DFT results

## ErPaN2Se (I4mm)
HSE results
remark: 4f levels left out
calculated energy gap: 2.56 eV

## Pd12AgAl3 (P4/mmm)
r²SCAN results
volume-normalized absorption cross section of a small nanosphere in water (400–700 nm): 17 μm²/μm³
volume-normalized absorption cross section of a small nanosphere in water (700–1350 nm): 4.7 μm²/μm³

## CaPd4Bi (F-43m)
r²SCAN results
Pd 4d orbital occupancy per atom: 9.4
EF-referenced center of mass of the occupied Pd 4d partial DOS: -2.81 eV
Bi 6s orbital occupancy per atom: 1.9
EF-referenced center of mass of the occupied Bi 6s partial DOS: -11.13 eV
Bi 6p orbital occupancy per atom: 3.3
EF-referenced center of mass of the occupied Bi 6p partial DOS: -3.61 eV

## TlPuVO6 (C2)
r2SCAN shifted to the HSE06 gap results
calculated optical absorption onset relative to Eg: 0.12 eV
absorption threshold for vertical transitions at α = 10 μm⁻¹: 3.81 eV
α at 589 nm (direct transitions only): 0.00 per μm
ideal solar conversion efficiency of a 0.5 micron thick PV cell without phonon-assisted absorption: 6.4 %